compound & space group & functional & unit-cell edge length a [Å] & b-axis length [Å] & c-axis lattice parameter [Å] \\
\hline
ordered Hf0.5Zr0.5O2 & P21, #4 & DFT (PBEsol) & 5.103 & 5.187 & 5.269 \\